Simulation summary

ordered TaW0.5Mo1.5 (Cmmm, #65) by DFT (r2SCAN) => ε_2^inter(0.5 eV) 27, ε_2^inter(0.75 eV) 30, ε_2^inter(1 eV) 28, ε_2^inter(1.25 eV) 32, ε_2^inter(1.5 eV) 32, ε_2^inter(2 eV) 19
C8H8BF2LiN2O4 (P21/m, #11) by hybrid DFT (HSE06) => computed band gap 5.59 eV
CaAl4Si2O10(OH)2 (Cc) by DFT (r2SCAN) => ratio of bulk to shear moduli (K/G) 1.75, longitudinal acoustic velocity 7.99 km s⁻¹, transverse elastic wave velocity v_t 4.55 km s⁻¹, v_m 5.06 km s⁻¹, θ_Debye 693 K, minimum phonon thermal conductivity 2.0 W/mK
Rh4 Zr3 (R-3, #148) by DFT (r2SCAN) => ε_2^inter(3 eV) 20, ε_2^inter(5 eV) 14